Computed values

triclinic C12H16MoO7P [P-1] was studied in r²SCAN+rVV10, where its density of states effective mass for electrons equals 15 m_e, its N_c at 300 K equals 1.4e+21 cm⁻³, its energy separation to the next conduction band equals 0.30 eV, its m_h* equals 39 m_e, its m*_DOS,h equals 13 m_e and its effective density of states in the valence band at 300 K equals 1.1e+21 cm⁻³.